Calculated properties

In2AlAs3 in P3m1, #156 by PBE → bulk modulus K 53 GPa